Simulation summary

formula; symmetry; system; method; remark; result
Mg3SnSe2Te2; Pmmm, No. 47; -; r²SCAN; -; formation energy -0.9 eV per atom
Al4P2AsSb; Pmm2, No. 25; -; GGA-PBE; -; calculated band gap 0.6 eV
Li5Ag3MnO6; Cc, No. 9; -; r²SCAN; -; magnetic moment 0.2 μB per atom
MoP; P6_3/mmc, No. 194; starting model isostructural with NiAs; PW91; doubtful: it includes the strain energy of another functional's geometry; energy relative to the P63/mmc structure 31.14 meV/atom
HfTiO4; P21/c; +2% uniaxial strain along [100]; GGA-PBEsol; -; "longest distance from O to its first shell of neighbours 2.098 Å; mean transverse strain -0.678 %"
Li2TaNbSe6; P4/m, No. 83; -; SevenNet-l3i5 (machine-learned potential); -; lowest optical phonon at the zone centre (negative if imaginary) -106.0 cm⁻¹
anti-CdI2-type Ta2C; -; -; AM05; -; "density of states within about 0.2 eV of the Fermi level 0.230 states/eV per atom; mean Fermi velocity 4.412 10⁵ m/s"
LaLuAl2O6; Imm2, No. 44; -; MACE-MPA-0 (machine-learned potential); without LO-TO splitting; highest zone-center phonon 730 cm⁻¹
MgCl2; -; sheet; r²SCAN; -; calculated smallest direct gap 7.051 eV
SrCaAl4Si4; P2/m; -1% biaxial strain in the (001) plane; GGA-PBEsol; doubtful; density of states within about 0.2 eV of the Fermi level 0.112 states/eV per atom
W3MoO12; P4/mmm, No. 123; -3% uniaxial strain parallel to [001]; SevenNet-l3i5 (machine-learned potential); -; "energy relative to the unstrained cell 25.22 meV/atom; uniaxial stress, positive in tension -19.50 GPa"
Sn3N4; I-43d, No. 220; -; SCAN; -; electron effective mass 0.09 electron masses